First-principles data

Mg3HgS2SeTe (space group Cm)
functional: HISS
energy relative to the composition-weighted average of Hg₄S₂SeTe and Mg₄S₂SeTe in their Cm forms: 29.49 meV atom⁻¹